Calculations on wurtzite AlN (P63mc) with HSE06 (remark: with a line 75% as strong at 621 cm⁻¹) yield a position of the strongest Raman peak (HSE06) of 666 1/cm.

Calculations on Li3 Se4 (C2/m) (gap: HSE06, wavelength: 193, period: 100, width: 30, height: 150) with r2SCAN+D4 with the gap of HSE06, with independent particles yield a real part of the film's complex refractive index at 193 nm of 2.26 and an Im(ñ) of the film at 193 nm of 1.06.